α-cristobalite SiO2(101) with 4.9 single silanols per nm², reaction O-Hf(MeCp)2(OMe)* + O3 → O-Hf(MeCp)(OMe)(MeCpO3)* (oxidant's insertion; following O-H* + Hf(MeCp)2Me(OMe) → O-Hf(MeCp)2(OMe)* + CH4; the grafted Hf is bonded to one O of the surface), 1.63 nm² cell
functional: RPBE//r²SCAN+rVV10
remark: not checked against measurements
adsorption energy before reaction (negative if bound): -0.22 eV
energy of reaction, from isolated reactants to product: -0.34 eV
ΔE_rxn from the separated reactants to the product, at the most favourable site found: -0.49 eV

amorphous InGaZnO4 with a low mass density of 5.53 g cm⁻³, O atom (bonded to 1 In and 2 Ga; 3.18 Å from the defect) at an O vacancy (charge +2; the missing O was bonded to 2 In, 1 Ga and 1 Zn; nearest metals Zn at 2.2 Å, In at 2.5 Å, In at 2.6 Å, Ga at 3.0 Å and Ga at 3.3 Å)
functional: r2SCAN
remark: not checked against measurements; a learned potential made the glass; includes a lasting rearrangement of the glass; without the cell's charged background, about 0.2 eV higher per unit of positive charge; with the core hole its sign may differ
O 1s XPS binding energy shift (initial-state approximation) referenced to the mean of all O sites in the defect-free film: 0.57 eV
O 1s binding energy shift in the initial-state approximation, relative to the same atom without the defect: -0.27 eV